Computed values

| Formula | System | Functional | Remark | Stable charge with the Fermi level at the VBM of amorphous Hf0.5Zr0.5O2 [e] | Stable charge with the Fermi level at the CBM of amorphous Hf0.5Zr0.5O2 [e] |
|---|---|---|---|---|---|
| near-interfacial V_O in an amorphous Hf0.5Zr0.5O2/SiO2 bilayer, both layers amorphous | 2.7 Å from interface 1 in a-Hf0.5Zr0.5O2, coordinated by 2 Hf and 1 Zr | HISS | one site in one model; shallow levels aren't counted; includes a wider rearrangement of the stack; a lower structure may be missing | 2 | 0.00 |